Calculated properties

HfSn2GeO8 (space group Pmmm) was studied in PBEsol, where its conduction-band effective mass equals 0.24 m_0. Within EV93, Na2AuCl (space group Fm-3m) is found to have a conduction-band effective mass of 0.34 m_0.